Calculated properties

| formula | system | functional | remark | result |
|---|---|---|---|---|
| neutral Si–O bond hydrolysis in Si(OH)₂F–OSi(OH)₃ (SiO₂ cluster model) in water | alt. to lowest path found, associative mechanism, pure H₂O, 4 additional explicit H₂O | PBE0-D3(BJ)/SMD//B3LYP-D4 | this method missed its lab check | maximum Gibbs energy rise from the reactants or any minimum to a later transition state at 25 °C 57.7 kJ/mol |
| aqueous cleavage of the Si-Si bond of SiH(OH)-Si on an edge of a ten-atom cage cut from silicon and capped with H, as on a (100) face (a cluster model of silicon) by acid hydrolysis with H3O⁺ | 3 more waters included explicitly, 1 mol dm⁻³ etchant, proceeds directly with no adduct | ωB97M-V/C-PCM//B3LYP-D4 | this method missed its lab check; probably too high, as the hydronium must stay beside the bond | maximum Gibbs energy rise from the reactants or any minimum to a later transition state at 25 °C 156.5 kJ/mol; log10 of the reaction rate per bond in 1/s from the Eyring equation at 25 °C with 1 M etchant -14.6 |